DFT results

| compound | symmetry | case | theory | remark | result |
|---|---|---|---|---|---|
| HfSiO4 | I41/amd | Sc on Hf's site, charge 0, spin 1/2, about C1 symmetry, nucleus: O with 1 Si at 1.59 Å, 1 Hf at 2.16 Å and 1 Sc at 2.31 Å, 2.52 Å from the atom with the most spin | HSE | a lower, rearranged state exists | p-projected spin magnetization within the atom's PAW sphere 0.053 electrons |
| alpha-aluminum oxide | No. 167 | substitutional C impurity at the Al site complexed with a substitutional Zn impurity at the Al site, charge +1, spin 1/2, about C1 symmetry, nucleus: Zn with 5 O at 1.93 to 2.14 Å, part of the defect, 1.94 Å from the atom with the most spin | DD-PBE0 on HSE06 geometries | the isotropic part lacks core polarization | isotropic part of the zinc-67 hyperfine coupling -16.9 MHz; axial hyperfine parameter b(⁶⁷Zn) (where A∥ = a + 2b) 2.51 MHz |